{"compound": "CdI2-type VCl₂", "space_group": "P3̄m1, No. 164", "system": "neutral chlorine vacancy (Vac_Cl), Cl-rich", "method": "r2SCAN+U+rVV10", "formation energy [eV]": 4.51}
{"compound": "M-type GdTaO4", "space_group": "C2/c", "system": "(110) surface, ending in GdO over O, from the bulk band edges", "method": "HSE", "electron affinity [eV]": 0.48}
{"compound": "TiGe2O6", "space_group": "C2/c", "system": "Al on Ti's site", "method": "r2SCAN with HSE06 band edges", "zero phonon line (electron capture at charge 0) [eV]": 3.43, "relaxation energy (electron capture at charge 0) [eV]": 1.22, "mean phonon energy (electron capture at charge 0) [meV]": 62, "classical barrier to nonradiative capture (electron capture at charge 0) [eV]": 1.00, "emission peak if radiative (electron capture at charge 0) [eV]": 2.21, "emission width at 300 K (electron capture at charge 0) [eV]": 0.71}
{"compound": "Suzuki phase Na₆CdCl₈", "system": "cadmium on the sodium site (Cd_Na), in the growth that favours it most", "method": "r2SCAN with HSE06 band edges", "formation energy with Fermi level at valence band top (charge +1) [eV]": -3.00, "formation energy with Fermi level at valence band top (charge 0) [eV]": 1.43, "formation energy with Fermi level at valence band top (charge -1) [eV]": 6.32}